Computed values

According to HSE06, an O interstitial defect in GaP (gallium phosphide) (remark: a charge may not be stable; a lower state may be missing; this method missed its lab check) has a transition level above valence band (0/-2) of 2.06 eV and a transition level below conduction band (0/-2) of 0.20 eV.

At the G₀W₀@r2SCAN + r2SCAN relaxation energies level, a Zn interstitial defect in AlN (aluminum nitride) (remark: a lower state may be missing; the host's gap may be too narrow; not converged with the cell's size; not checked against measurements) shows a transition level above valence band (+2/0) of 4.28 eV.

According to DD-r2SCAN, the O vacancy in tetragonal rutile tin dioxide (lowest-energy configuration for each charge state) (remark: not checked against measurements) has a transition level above valence band (+1/0) of 3.10 eV, a pressure coefficient of the transition level's height above the valence band (+1/0) of -8 meV/GPa and a pressure coefficient of the transition level's depth below the conduction band (+1/0) of 62 meV/GPa.

At the HSE06 level, substitutional Hf on the Be site in wurtzite beryllium oxide (remark: spin-orbit coupling matters here, and is left out; less sure for a partly filled d or f shell; the host's gap may be too narrow) shows a transition level above valence band (-1/-3) of 8.29 eV, a transition level below conduction band (-1/-3) of 1.27 eV, a transition level above valence band (-3/-4) of 8.43 eV and a transition level below conduction band (-3/-4) of 1.13 eV.

According to r2SCAN with HSE06 band edges, substitutional Co on the Ti site in tetragonal barium titanate (P4mm) (remark: the perfect host is probably unstable at 0 K; less sure for a partly filled d or f shell; a charge may not be stable; the carriers may be the host's own; the host's gap is unsure; this method missed its lab check) has a transition level above valence band (+3/+2) of 0.27 eV and a transition level below conduction band (+3/+2) of 3.04 eV.

According to r2SCAN with HSE06 band edges, substitutional B on the O site in MgO (magnesium oxide) (remark: the host's gap may be too narrow) has a transition level above valence band (0/-1) of 5.03 eV, a transition level below conduction band (0/-1) of 1.50 eV, a transition level above valence band (-1/-2) of 6.05 eV and a transition level below conduction band (-1/-2) of 0.49 eV.

According to HISS, an Ir interstitial defect in 4H-silicon carbide (P6_3mc) (total magnetic moment 1 μB for q = 0 and 0 μB for q = -1) (remark: this method missed its lab check) has a transition level above valence band (0/-1) of 2.33 eV and a transition level below conduction band (0/-1) of 1.35 eV.

According to r2SCAN, a substitutional Pt atom complexed with a substitutional Sn atom in Si (silicon) (total magnetic moment 1 μB for q = +1 and 0 μB for q = 0) (remark: the spin is unsure; this method missed its lab check) has a transition level above valence band (+1/0) of 0.23 eV and a transition level below conduction band (+1/0) of 0.54 eV.

According to HSE06, substitutional Y on the Nb site in zeta-niobium pentoxide (remark: the host's gap is unsure) has a transition level above valence band (0/-2) of 1.58 eV and a transition level below conduction band (0/-2) of 2.60 eV.

At the DD-r2SCAN level, substitutional W on the Zr site in m-zirconia (total magnetic moment 2 μB for q = 0 and 3 μB for q = -1) shows a transition level above valence band (0/-1) of 5.15 eV and a transition level below conduction band (0/-1) of 0.86 eV.

At the r2SCAN+rVV10 with HSE06 band edges level, substitutional As on the Mo site in 3R-molybdenum disulfide (remark: a charge may not be stable; this method missed its lab check) shows a transition level above valence band (-1/-2) of 1.36 eV and a transition level below conduction band (-1/-2) of 0.06 eV.

At the HSE06 level, O_i in a-Ga-Zn-O (Ga:Zn = 1:2) (at a site where it rests at charge 0 as a peroxide ion, with O bonded to Zn at 1.97 Å, Zn at 2.04 Å, Zn at 2.20 Å, and O bonded to Zn at 2.01 Å, Ga at 2.20 Å, Zn at 2.50 Å) (remark: a learned potential made the glass; not checked against measurements, and a related check on crystals missed; one site in one model; includes a lasting rearrangement of the glass) shows a transition level above valence band (0/-2) of 1.88 eV.

At the DD-r2SCAN level, substitutional N on the O site in m-hafnium oxide (O site in a shell of 3 Hf, mean radius 2.08 Å, charge states +3 and +2 with net moments of 0 μB and 1 μB respectively, the +2 state being metastable) (remark: one charge is never the lowest (negative U)) shows a transition level above valence band (+3/+2) of 1.68 eV and a transition level below conduction band (+3/+2) of 4.90 eV.

At the HSE06 level, Ag on Ga's site in CuAu-ordered GaAlAs2 (P-4m2) (an ordered alloy) (remark: less sure for a partly filled d or f shell) shows a transition level above valence band (0/-1) of 0.45 eV, a transition level below conduction band (0/-1) of 1.39 eV, a transition level above valence band (-1/-2) of 0.81 eV and a transition level below conduction band (-1/-2) of 1.04 eV.

According to HSE06, a C interstitial defect in Al7BN8 (Cm) (chemically ordered alloy) (remark: a lower state may be missing; the host's gap may be too narrow; this method missed its lab check) has a transition level above valence band (+4/+2) of 1.29 eV, a transition level below conduction band (+4/+2) of 3.77 eV, a transition level above valence band (+2/0) of 2.56 eV and a transition level below conduction band (+2/0) of 2.50 eV.

At the HISS level, a Pt interstitial defect in beta-silicon nitride (P6_3/m) (total magnetic moment 1 μB for q = -1 and 0 μB for q = -2) (remark: one charge is never the lowest (negative U); this method missed its lab check) shows a transition level above valence band (-1/-2) of 4.77 eV and a transition level below conduction band (-1/-2) of 1.85 eV.

According to DD-PBE0 on r2SCAN geometries, an additional aluminum atom in the amorphous TeO2 matrix (averaged over the lowest-energy site in each cell) (remark: not checked against measurements; a learned potential made the glass; a charge between them is left out, as it didn't stay on the guest) has a transition level above valence band (+3/+1) of 2.55 eV.

According to r2SCAN+rVV10 on r2SCAN geometries, an additional aluminum atom in the amorphous CaMgSi2O6 matrix (averaged over the lowest-energy site in each cell) (remark: not checked against measurements; a learned potential made the glass; charge or spin leaves the guest in some cells) has a transition level above valence band (+1/0) of 4.04 eV.

In the lab, Ge (Fd-3m) shows a defect level above the valence band of 0.22 eV (for Ni, double acceptor, first ionization level) and a defect level below the conduction band of 0.3 eV (for Ni, double acceptor, doubly charged A2-, resistivity). At the DD-r2SCAN level, a substitutional Ni atom in Ge (germanium) (total magnetic moment 1 μB for q = -1 and 2 μB for q = -2) (remark: the spin is unsure) shows a transition level above valence band (-1/-2) of 0.39 eV and a transition level below conduction band (-1/-2) of 0.31 eV.

According to DD-RSH-CAM, a Co interstitial defect in diamond (carbon) (remark: a lower state may be missing; less sure for a partly filled d or f shell; this method missed its lab check) has a transition level above valence band (+1/0) of 2.65 eV, a transition level below conduction band (+1/0) of 2.91 eV, a transition level above valence band (0/-1) of 3.52 eV and a transition level below conduction band (0/-1) of 2.04 eV.

At the r2SCAN+rVV10 level, O on B's site beside Cl on N's site in free-standing monolayer h-BN (remark: the same atoms are lower as another defect; such values missed their lab check) shows a transition level above valence band (+1/0) of 0.74 eV, a transition level relative to the vacuum level (+1/0) of -5.30 eV, a transition level above valence band (0/-1) of 2.80 eV and a transition level relative to the vacuum level (0/-1) of -3.24 eV.

According to r2SCAN with HSE06 band edges, an As interstitial defect in magnesium aluminate spinel (remark: a lower state may be missing; a charge may not be stable; the host's gap may be too narrow) has a transition level above valence band (+2/+1) of 3.95 eV, a transition level below conduction band (+2/+1) of 3.23 eV, a transition level above valence band (+1/0) of 4.04 eV and a transition level below conduction band (+1/0) of 3.15 eV.

According to HSE06, Ni adatom on a freestanding GaS monolayer (remark: the same atoms are lower as another defect; an unsure charge correction; such values missed their lab check) has a transition level above valence band (-1/-2) of 3.53 eV, a transition level below conduction band (-1/-2) of -0.29 eV and a transition level relative to the vacuum level (-1/-2) of -3.24 eV.

According to r2SCAN+rVV10 + spin-orbit coupling, silver atom replacing tungsten in a free-standing 2H-WS2 monolayer (remark: such values missed their lab check) has a transition level above valence band (-1/-2) of 2.19 eV, a transition level below conduction band (-1/-2) of -0.48 eV and a transition level relative to the vacuum level (-1/-2) of -3.53 eV.